Simulation summary

At the rev-vdW-DF2 level, dissociation of adsorbed CCHCHCHCHC into 2 adsorbed CHCHC on the Si-terminated Mo3Si(110) surface (remark: not checked against measurements) shows a surface reaction energy ΔE, each adsorbate in its own cell of -0.58 eV. According to r2SCAN+rVV10, SiMe2(NMe2)2 adsorbed on a free monolayer of MoS2, with one top S in 16 missing (coverage 0.72 per nm², intact) has a net QTAIM charge of the adsorbate of 0.03 e and a ΔE_vac on adsorption of -0.30 eV.